Simulation summary

At the MACE-MPA-0 (machine-learned potential) level, Nb2Ti2C3N (#139) shows a Voigt–Reuss–Hill shear modulus of 184.9 GPa, an E_VRH of 458.6 GPa, a maximum zone-centre phonon frequency ω_max of the modelled cell of 666.7 cm⁻¹, a NbTiN2–NbTiC2 mixing energy (P4/mmm endmembers as reference) of -42.38 meV per atom, a VRH Poisson's ratio of 0.240 and a longitudinal sound speed in the polycrystalline material of 9.142 km s⁻¹.
According to PET-OMat-S (machine-learned potential), Pt2Ni2Pd (#8) has a Voigt–Reuss–Hill shear modulus of 68.14 GPa, an E_VRH of 183.8 GPa, a maximum zone-centre phonon frequency ω_max of the modelled cell of 216.3 cm⁻¹, a Pt2Ni3–Pt2Pd3 mixing energy (C2/m endmembers as reference) of 20.96 meV per atom, a VRH Poisson's ratio of 0.349 and a longitudinal sound speed in the polycrystalline material of 4.454 km s⁻¹.
According to PET-OMat-S+D3(BJ) (machine-learned potential), InGa2Se3 (#8) has a Voigt–Reuss–Hill shear modulus of 17.19 GPa, an E_VRH of 43.15 GPa and a VRH Poisson's ratio of 0.255.
At the r2SCAN+D3(BJ)-ATM level, ordered HgTe0.25Se0.75 (#215) (remark: doubtful) shows a Voigt–Reuss–Hill shear modulus of 11.52 GPa, an E_VRH of 32.06 GPa, a VRH Poisson's ratio of 0.392, a longitudinal sound speed in the polycrystalline material of 2.859 km s⁻¹, an isotropic aggregate V_S of 1.206 km s⁻¹ and an elastic-constant Debye temperature T_D of 129.8 K.
According to SevenNet-0 (machine-learned potential), CaMgRh4O8 (#216) has a Voigt–Reuss–Hill shear modulus of 16.55 GPa, an E_VRH of 47.94 GPa, a maximum zone-centre phonon frequency ω_max of the modelled cell of 584.1 cm⁻¹ and a MgRh2O4–CaRh2O4 mixing energy (Fd-3m endmembers as reference) of 15.47 meV per atom.
According to MACE-MPA-0 (machine-learned potential), KNa2AuO (#123) has a Voigt–Reuss–Hill shear modulus of 18.13 GPa, an E_VRH of 45.72 GPa and a maximum zone-centre phonon frequency ω_max of the modelled cell of 302.4 cm⁻¹.
At the MACE-MPA-0 (machine-learned potential) level, Ga2AlBi3 (#119) shows a Voigt–Reuss–Hill shear modulus of 17.74 GPa, an E_VRH of 47.03 GPa, an elastic stiffness c11 of 73.01 GPa, an elastic stiffness c12 of 25.33 GPa, an elastic stiffness c13 of 37.36 GPa and an elastic stiffness c33 of 59.17 GPa.
At the PET-OMAD-S+D3(BJ) (machine-learned potential) level, B4AsN3 (#215) shows a Voigt–Reuss–Hill shear modulus of 214.7 GPa, an E_VRH of 510.0 GPa, a BAs–BN mixing energy (F-43m endmembers as reference) of 668.1 meV per atom, a VRH Poisson's ratio of 0.188, a Vickers hardness (empirical model) of 32.42 GPa and a longitudinal sound speed in the polycrystalline material of 11.29 km s⁻¹.
According to DFT (PBE), wurtzite SiGe (P63mc) has a Voigt–Reuss–Hill shear modulus of 55.81 GPa, an E_VRH of 133.8 GPa, an elastic stiffness c11 of 157.6 GPa, an elastic stiffness c12 of 39.08 GPa, an elastic stiffness c13 of 23.64 GPa and an elastic stiffness c33 of 179.1 GPa.
At the PET-OMat-S (machine-learned potential) level, WMo2AlN4 (#8) shows a Voigt–Reuss–Hill shear modulus of 53.45 GPa and an E_VRH of 132.6 GPa.
At the MACE-MPA-0 (machine-learned potential) level, LiInS2 (#160) shows a Voigt–Reuss–Hill shear modulus of 9.64 GPa, an E_VRH of 27.06 GPa, an elastic stiffness c11 of 81.97 GPa, an elastic stiffness c12 of 51.82 GPa, an elastic stiffness c13 of 16.86 GPa and an elastic stiffness c33 of 86.99 GPa.
At the MACE-MPA-0 (machine-learned potential) level, CoWMo2Si8 (#71) shows a Voigt–Reuss–Hill shear modulus of 127.3 GPa, an E_VRH of 321.6 GPa and a maximum zone-centre phonon frequency ω_max of the modelled cell of 397.6 cm⁻¹.
At the MACE-MPA-0 (machine-learned potential) level, ScAlO3 (#161) shows a Voigt–Reuss–Hill shear modulus of 102.8 GPa, an E_VRH of 259.0 GPa, an elastic stiffness c11 of 367.7 GPa, an elastic stiffness c12 of 159.9 GPa, an elastic stiffness c13 of 91.52 GPa and an elastic stiffness c33 of 249.1 GPa. As measured, ScAlO3 (perovskite, Pnma) has a shear modulus of 140 GPa (isotropic aggregate value).
According to MACE-MPA-0 (machine-learned potential), AlIn3GaP3As2 (#6) has a Voigt–Reuss–Hill shear modulus of 28.51 GPa, an E_VRH of 74.79 GPa, a maximum zone-centre phonon frequency ω_max of the modelled cell of 400.9 cm⁻¹, an In4GaP3As2–Al4GaP3As2 mixing energy (R3m endmembers as reference) of 11.04 meV per atom, a VRH Poisson's ratio of 0.312 and a Vickers hardness (empirical model) of 4.304 GPa.
According to PET-OMAD-S (machine-learned potential), Hf4AgZnAl4Ga2 (#2) has a Voigt–Reuss–Hill shear modulus of 77.84 GPa, an E_VRH of 191.2 GPa, a maximum zone-centre phonon frequency ω_max of the modelled cell of 437.8 cm⁻¹ and a Hf4AgZnAl6–Hf4AgZnGa6 mixing energy (C2/m endmembers as reference) of -10.38 meV per atom.
According to GFN1-xTB (tight binding), ordered Sn0.25Si0.25Ge0.5 (#8) has a Voigt–Reuss–Hill shear modulus of 28.91 GPa, an E_VRH of 76.59 GPa, a SiGe–SnGe mixing energy (P63mc endmembers as reference) of -46.49 meV per atom, a VRH Poisson's ratio of 0.325, a Vickers hardness (empirical model) of 4.366 GPa and a longitudinal sound speed in the polycrystalline material of 4.810 km s⁻¹.